AlBr6Tl3 (space group Cmc2_1, no. 36) by r²SCAN+rVV10 => calculated electronic band gap 3.43 eV
Ca5Ga2Pd (space group I4/mcm, no. 140) by r2SCAN => Ga quadrupolar coupling magnitude 24.9 MHz, maximum gallium nuclear quadrupole resonance (NQR) frequency 12.5 MHz
AgCuHf (space group P4/nmm, no. 129) by r2SCAN => Fermi-level density of states 0.33 per eV per atom
BaBi2Zr (space group R-3m, no. 166) by HSE06 => calculated E_gap with SO coupling 0.00 eV
La2Ni3CuGa4 (space group P-4m2) by r2SCAN => worst-axis ρ0λ 23.7 ×10⁻¹⁶ Ω m²
Y2Pt9In (space group P4/mmm) by r2SCAN => real part of the dielectric function at 633 nm 12, imaginary relative permittivity (2nk) at 633 nm 30
Mg2PdPt5 (space group Pbam, no. 55) by r2SCAN => Pd 4d orbital occupancy per atom 9.4, EF-referenced center of mass of the occupied Pd 4d partial DOS -2.96 eV, Pt 5d orbital occupancy per atom 9.1, EF-referenced center of mass of the occupied Pt 5d partial DOS -3.25 eV
B3Hf2 (space group Cmcm, no. 63) by r2SCAN => E_f -0.96 eV/atom
C10H12MnO4P (space group P-1, no. 2) by r²SCAN+rVV10 => hull distance 284 meV/atom, cohesive energy Ec 4.78 eV/atom, ρ 1.71 g/cm³
Na2Al2SnO6 (space group P-31m) by r2SCAN => in-plane (ab) electron effective mass 0.40 m_e, me*[001] 0.53 m_e
Pd6TaTi (space group P4/mmm, no. 123) by r2SCAN => plasma frequency 2.31 eV, rms Fermi velocity ⟨v_F²⟩^(1/2) 1.99 ×10⁵ m/s, product of resistivity and mean free path 21.3 ×10⁻¹⁶ Ω m², minimum plasma energy ħω_p 2.05 eV, max. plasma freq. 2.74 eV, figure of merit ρλ along the optimal transport axis 14.2 ×10⁻¹⁶ Ω m²
Ba2GaMnTe5 (space group Cmc2_1, no. 36) by r²SCAN+rVV10 => Ba 5p orbital occupancy per atom 6.0, EF-referenced center of mass of the occupied Ba 5p partial DOS -13.05 eV, Mn 3d orbital occupancy per atom 5.4, EF-referenced center of mass of the occupied Mn 3d partial DOS -3.30 eV, Ga 4s orbital occupancy per atom 1.2, EF-referenced center of mass of the occupied Ga 4s partial DOS -6.84 eV
B2Ru5SiW2 (space group P4/mbm, no. 127) by r2SCAN => main component Vzz of the EFG tensor at W -24.7 ×10²¹ V/m², EFG asymmetry parameter η at the W site 0.74, main component Vzz of the EFG tensor at Si 2.06 ×10²¹ V/m², EFG asymmetry parameter η at the Si site 0.00, main component Vzz of the EFG tensor at B -0.21 ×10²¹ V/m², EFG asymmetry parameter η at the B site 0.10
Fr2KInCl6 (space group Fm-3m) by r²SCAN+rVV10 => main component Vzz of the EFG tensor at Fr 0.00 ×10²¹ V/m², main component Vzz of the EFG tensor at K 0.00 ×10²¹ V/m², main component Vzz of the EFG tensor at In 0.00 ×10²¹ V/m², main component Vzz of the EFG tensor at Cl 10.4 ×10²¹ V/m², EFG asymmetry parameter η at the Cl site 0.00, Cl quadrupolar coupling magnitude 20.6 MHz
OPTi3 (space group Cmcm, no. 63) by r2SCAN => imaginary part of the interband dielectric function at 0.5 eV 53, imaginary part of the interband dielectric function at 0.75 eV 45, imaginary part of the interband dielectric function at 1 eV 43, imaginary part of the interband dielectric function at 1.25 eV 31, imaginary part of the interband dielectric function at 1.5 eV 25, imaginary part of the interband dielectric function at 2 eV 24
TiH2I3 (space group P63/mmc) by r²SCAN+U+rVV10 => main component Vzz of the EFG tensor at Ti -8.24 ×10²¹ V/m², EFG asymmetry parameter η at the Ti site 0.01, Ti quadrupolar coupling magnitude 49.2 MHz, maximum titanium nuclear quadrupole resonance (NQR) frequency 10.5 MHz, main component Vzz of the EFG tensor at H 3.25 ×10²¹ V/m², EFG asymmetry parameter η at the H site 0.00